Computed values

Compound, Symmetry, Case, Theory, Remark, CBM effective mass [m_0], measured
alpha-Li3N, -, -, DFT-PBEsol, doubtful, 0.31, -
hexagonal TiSiC2, P63mc, -, DFT-PBE, -, 0.38, -
Y2ScAlO6, Fm-3m, -, DFT-PBEsol, -, 0.49, -
orthorhombic MgZn2Se3, Imm2, uniaxially strained by +4.5% along [001], RPBE, -, 0.13, -
W2MoO9, Cmmm, "+1.6% uniaxial strain along [001], other dimensions held", DFT-PBE, doubtful: the gap is so narrow that the bands may be inverted, 0.23, -
orthorhombic SnGeHf2O8, Cmm2, at 2 GPa, DFT-r2SCAN, -, 0.43, -
monoclinic In2GaP3, Cm, Cm site ordering, DFT-r2SCAN, -, 0.11, -
Be4Se3S5, P1, -, DFT (LDA), -, 0.41, -
rhombohedral LaScB2O6, R-3, -, DFT (LDA), doubtful, 3.10, -
cubic CsGeI3, Pm-3m, -, DFT-r2SCAN, -, 0.09, -
tetragonal GeSnO2, P4mm, -, rev-vdW-DF2, -, 0.29, -
cubic perovskite YAlO3, Pm-3m, -, DFT-r2SCAN, -, 0.47, -
tetragonal Ba3Pb2O7, I4/mmm, -, DFT-PBEsol, -, 0.32, -
monoclinic GeSSe, Pc, -, DFT-PBEsol, -, 0.63, -
MnNiP2S6, C2, -, rev-vdW-DF2, doubtful: the gap is so narrow that the bands may be inverted, 1.08, -
tetragonal Zr5SiN8, I-4, -, DFT-PBEsol, -, 1.97, -
rhombohedral MgZnNBr, R3m, -, r²SCAN+rVV10, -, 0.18, -
MgZnGe2O6, R3, -, DFT-r2SCAN, -, 0.31, -
AgTlTe, Pnma, -, DFT-PBE, doubtful, 0.18, -
Pb2SO5, C2/m, -, DFT-PBEsol, -, 0.57, -
diaspore (HAlO2), Pnma, -, DFT-PBE, -, 0.40, -
SnC7, P-43m, -, DFT-PBE, -, 0.51, -
rhombohedral YScIn2O6, R3, -, DFT-PBEsol, -, 0.33, -
ScFeCl6, -, "2D form, biaxial strain ε∥ = +1%", DFT-PBE, doubtful, 4.33, -
rhombohedral Pb2ZrTiO6, R3m, ε_biax = -0.5% in the (0001) plane, DFT (LDA), -, 1.25, -
orthorhombic Zr2TiSiO8, Cmmm, "[100] axis strained by -3%, remaining dimensions unchanged", DFT-PBEsol, -, 1.49, -
tetragonal CaPdF4, I4/mcm, -, DFT-PBEsol, -, 1.63, -
tetragonal BiYO2Te, I4mm, -, DFT (LDA), -, 0.19, -
zinc-blende GaP, F-43m, -, DFT-PBE, doubtful, 0.10, "electron mass = 0.25 m_e (n-type, cyclotron mass, B along [100], pulsed-field cyclotron resonance)"
Cd2MnSeTe2, Imm2, -1% biaxial strain in the (001) plane, DFT (LDA), doubtful: the gap is so narrow that the bands may be inverted, 0.04, -
orthorhombic SnGeSi2O8, Immm, uniaxially strained by +2% along [100], DFT-r2SCAN, -, 0.32, -
monoclinic NaCuH2O2, C2, -, PBE+D4, -, 1.06, -